Simulation summary

Formula  Symmetry  Functional  Remark  Energy of mixing from MgY3O and MgIn3O in the Pm-3m structure [meV/atom]
magnesium yttrium indium oxide MgYIn2O  P4/mmm  MACE-MPA-0 (machine-learned potential)  doubtful: the cell and its end members may not have kept one structure  -213.2